Task: estimate the r2SCAN+rVV10 result for the reaction Hf(NMe2)4 → C8H23HfN4* + H* (by C-H scission; Hf(NMe2)4 = tetrakis(dimethylamido)hafnium) at a full inhibitor layer of aniline (bound by aniline → aniline*; 1.3 per nm²) on bare Ir(111) (1.59 nm² cell) (remark: an unconfirmed saddle).
Answer: net Bader charge of the reacting Ir atom at the TS 0.00 e, net Bader charge of the reacting C atom at the TS 0.38 e and net Bader charge of the reacting H atom at the TS 0.01 e